Simulation summary

| Formula | Symmetry | System | Method | Remark | Substitutional energy [eV] |
|---|---|---|---|---|---|
| TaW2Mo | P4/mmm | Hf substituting for Ta, 1 in 8 | optB88-vdW | doubtful: it includes the strain energy of another functional's geometry | 0.35 |
| ZnSiSb<sub>2</sub> | I-42d, no. 122 | Se-on-Sb substitution, 1 of 32 replaced | DFT (r2SCAN) | doubtful | 0.25 |
| post-perovskite magnesium metagermanate | - | Pt-on-Ge substitution, 1 of 6 replaced | DFT (r2SCAN) | - | 3.41 |
| Zr<sub>2</sub>Ti<sub>2</sub>VN<sub>5</sub> | R3m, no. 160 | O-on-N substitution (next to 3 V and 3 Zr), 1 of 20 replaced | DFT (PBEsol) | - | -1.88 |
| B3 beryllium sulphide | - | Te-on-Be substitution, 1 of 27 replaced | rev-vdW-DF2 | doubtful: it includes the strain energy of another functional's geometry | 6.48 |
| B2 VRu | - | Bi-on-Ru substitution, 1 of 16 replaced | PET-OMat-S (machine-learned potential) | - | 3.45 |
| Sc<sub>2</sub>Hf<sub>3</sub>N<sub>4</sub> | P-3m1, no. 164 | Pb-on-Hf substitution (3-fold site), 1 of 12 replaced | hybrid DFT (HSE06) | - | 3.28 |
| delafossite AgAlO2 | R-3m | P substituting for Al, 1 in 7 | OFR2 | doubtful: it includes the strain energy of another functional's geometry | 5.18 |
| wurtzite CdTe | P63mc | Si substituting for Te, 1 in 18 | DFT (PBEsol) | - | 3.14 |
| Sn2Ge2Si3 | Cm | Ga substituting for Si (site 4 of 6), 1 in 18 | hybrid DFT (HSE06) | doubtful: it includes the strain energy of another functional's geometry | 0.06 |
| Hf<sub>3</sub>TiSe<sub>6</sub>Te<sub>2</sub> | P2/m, no. 10 | I-on-Se substitution (next to 3 Hf), 1 of 24 replaced | rVV10 | - | 0.12 |
| CoNi<sub>5</sub> | Cmmm, no. 65 | Pd-on-Ni substitution (site 2 of 3), 1 of 30 replaced | hybrid DFT (HSE06) | doubtful: it includes the strain energy of another functional's geometry | -0.11 |
| HfGeSiN<sub>4</sub> | I2<sub>1</sub>2<sub>1</sub>2<sub>1</sub>, no. 24 | Sb-on-Si substitution, 1 of 4 replaced | DFT (r2SCAN) | - | 6.12 |
| HgZn<sub>3</sub>S<sub>3</sub>Te | P3m1, no. 156 | Se-on-S substitution (next to 3 Hg and 1 Zn), 1 of 12 replaced | DFT-LDA | doubtful: it includes the strain energy of another functional's geometry | 0.39 |
| Mo (molybdenum) | Im-3m, no. 229 | Cd at a substitutional site, 1 of 32 replaced | N12 | doubtful | 1.49 |
| Ag<sub>2</sub>Ga<sub>2</sub>Se<sub>3</sub>Te | C2, no. 5 | Sn-on-Ga substitution, 1 of 8 replaced | WC | doubtful: it includes the strain energy of another functional's geometry | 1.10 |